First-principles data

| Compound | Space group | Case | Method | Result |
|---|---|---|---|---|
| orthorhombic Ir2Ca2O5 | Pbam | - | DFT-HSE06 | computed electronic band gap 0.00 eV |
| trigonal HfSeS | P-3m1 | +1.5% biaxial strain in the (0001) plane | PET-MAD-S 1.6+D3(BJ) (machine-learned potential) | lowest Γ-point phonon frequency excluding acoustic modes (imaginary reported as negative) 14.70 cm-1 |